Simulation summary

Compound	Symmetry	Method	Calculated minimum direct band gap with spin-orbit coupling [eV]
Cs2TeSe8	P-1	r²SCAN+rVV10	0.57